Simulation summary

Q: What does DFT-r2SCAN give for decohesion at a (0001) layer of aluminum atoms substituting for ruthenium in Ru in P63/mmc (15.79 Al atoms/nm² (1 per primitive in-plane cell), charge-neutral supercell, cleaved between atomic layers 2.13 Å apart) (remark: this method missed its lab check)?
A: The E_seg per Al atom (bulk → relaxed cleavage surface, negative values weaken cohesion) is -0.22 eV and the relative change in relaxed cleavage energy compared with the pristine crystal is -9.7 %.

Task: estimate the r2SCAN+rVV10 on r2SCAN geometries result for decohesion at a (111) layer of aluminum atoms substituting for copper in Cu in Fm-3m (2.01 Al atoms/nm² (1 per 9 primitive surface cells), charge-neutral supercell, cleaved between atomic layers 2.06 Å apart) (remark: the same calculation in r2SCAN missed its lab check).
Answer: E_seg per Al atom (bulk → relaxed cleavage surface, negative values weaken cohesion) -0.24 eV and relative change in relaxed cleavage energy compared with the pristine crystal -2.1 %